DFT results

* AgSnBi [I4mm], (100) surface, 6.7 Å film: DFT (PBEsol) average nearest-neighbor distance 2.882 Å, film thickness t from the outermost nuclear positions 4.820 Å, shortest interatomic distance 2.822 Å
* Mg3Ir2Ag, slab model of the (110) surface, thickness: approx. 11 Å, indexing: ordered cell, substitution: Au for outermost Ag: DFT (PBEsol) average nearest-neighbor distance 2.665 Å, thickness d from the bottommost to the topmost atom 9.262 Å, nearest-neighbor distance between a substituted site and the rest of the film 2.731 Å
* trigonal SrRuOsO6 [P312, No. 149], (11-20) surface plane, 7.9-Å-thick slab: DFT (PBEsol) average nearest-neighbor distance 1.918 Å, film thickness t from the outermost nuclear positions 7.607 Å, shortest interatomic distance 1.740 Å
* RhCo3 [P63/mmc], (0001) surface, 4.1 Å film: DFT (PBEsol) average nearest-neighbor distance 2.402 Å, film thickness t from the outermost nuclear positions 2.077 Å, shortest interatomic distance 2.377 Å
* monoclinic CaZn3Ge2 [C2/m, No. 12], (100) surface plane, 14.4-Å-thick slab: DFT (r2SCAN) average nearest-neighbor distance 2.629 Å, film thickness t from the outermost nuclear positions 13.30 Å, shortest interatomic distance 2.475 Å
* Au3Sn4 [C2/m], (100) surface, 7.5 Å film: DFT (PBEsol) average nearest-neighbor distance 2.758 Å, film thickness t from the outermost nuclear positions 6.701 Å, shortest interatomic distance 2.675 Å
* α-ZrNCl [Pmmn], sheet, 3 layers: r2SCAN+D3(BJ) average nearest-neighbor distance 2.297 Å, thickness d from the bottommost to the topmost atom 21.80 Å, average interlayer spacing 8.075 Å
* Pd2Au3In2, slab model of the (100) surface, thickness: approx. 9 Å, indexing: ordered cell, substitution: Sn for outermost Pd: DFT (PBEsol) average nearest-neighbor distance 2.789 Å, thickness d from the bottommost to the topmost atom 8.526 Å, nearest-neighbor distance between a substituted site and the rest of the film 2.897 Å
* orthorhombic Al3P2Sb [Imm2, No. 44], (100) surface plane, 12.1-Å-thick slab: hybrid DFT (HSE06) average nearest-neighbor distance 2.398 Å, film thickness t from the outermost nuclear positions 11.00 Å, shortest interatomic distance 2.313 Å
* orthorhombic MnNiGe [Pnma, No. 62], (001) surface plane, 10.5-Å-thick slab: DFT (PBEsol) average nearest-neighbor distance 2.367 Å, film thickness t from the outermost nuclear positions 9.171 Å, shortest interatomic distance 2.275 Å
* tetragonal Pt3CuAl2 [P4/mmm, No. 123], (110) surface plane, 4.0-Å-thick slab: DFT (r2SCAN) average nearest-neighbor distance 2.476 Å, film thickness t from the outermost nuclear positions 2.255 Å, shortest interatomic distance 2.364 Å
* monoclinic La5Ga2 [C2/c, No. 15], (001) surface plane, 13.0-Å-thick slab: DFT (PBEsol) average nearest-neighbor distance 3.084 Å, film thickness t from the outermost nuclear positions 11.61 Å, shortest interatomic distance 2.905 Å
* Sr2CdO3 [Immm], (001) surface, 10.4 Å film: hybrid DFT (HSE06) average nearest-neighbor distance 2.376 Å, film thickness t from the outermost nuclear positions 8.530 Å, shortest interatomic distance 2.271 Å
* YPtNi [P-62m], (10-10) surface, 17.6 Å film: DFT (r2SCAN) average nearest-neighbor distance 2.605 Å, film thickness t from the outermost nuclear positions 16.30 Å, shortest interatomic distance 2.554 Å
* orthorhombic Ba3Pd2Ga2 [Immm, No. 71], (010) surface plane, 9.8-Å-thick slab: DFT (r2SCAN) average nearest-neighbor distance 2.815 Å, film thickness t from the outermost nuclear positions 8.102 Å, shortest interatomic distance 2.495 Å
* tetragonal Sc8InS4 [I4/m, No. 87], (101) surface plane, 6.9-Å-thick slab: DFT (r2SCAN) average nearest-neighbor distance 2.519 Å, film thickness t from the outermost nuclear positions 6.012 Å, shortest interatomic distance 2.387 Å
* TiTaWAl, slab model of the (110) surface, ~12 Å thick, outermost Al replaced by Cu: DFT (PBEsol) average nearest-neighbor distance 2.657 Å, thickness d from the bottommost to the topmost atom 9.086 Å, nearest-neighbor distance between a substituted site and the rest of the film 2.596 Å
* rhombohedral CaSn2Bi2 [R-3m, No. 166], (10-11) surface plane, 7.7-Å-thick slab: DFT (r2SCAN) average nearest-neighbor distance 2.968 Å, film thickness t from the outermost nuclear positions 7.447 Å, shortest interatomic distance 2.831 Å
* Ag3MnF7 [Cm], (010) surface, 10.6 Å film: DFT (PBEsol) average nearest-neighbor distance 1.956 Å, film thickness t from the outermost nuclear positions 9.880 Å, shortest interatomic distance 1.788 Å
* WMoS4 [Pc], sheet, 2 layers: HSE06+D3 average nearest-neighbor distance 2.385 Å, thickness d from the bottommost to the topmost atom 9.428 Å, average interlayer spacing 6.322 Å
* YCu4P2 [P42/mnm], (001) surface, 5.6 Å film: DFT (r2SCAN) average nearest-neighbor distance 2.379 Å, film thickness t from the outermost nuclear positions 4.046 Å, shortest interatomic distance 2.298 Å
* hexagonal Mg4IrPtIn2 [P-6m2, No. 187], (11-20) surface plane, 6.9-Å-thick slab: DFT (r2SCAN) average nearest-neighbor distance 2.675 Å, film thickness t from the outermost nuclear positions 5.067 Å, shortest interatomic distance 2.583 Å
* Sc6RhAs2 [P-62m], (10-10) surface, 6.3 Å film: DFT (r2SCAN) average nearest-neighbor distance 2.669 Å, film thickness t from the outermost nuclear positions 4.821 Å, shortest interatomic distance 2.645 Å
* monoclinic Hf4NiGe4 [C2/m, No. 12], (110) surface plane, 13.8-Å-thick slab: DFT (r2SCAN) average nearest-neighbor distance 2.554 Å, film thickness t from the outermost nuclear positions 13.82 Å, shortest interatomic distance 2.355 Å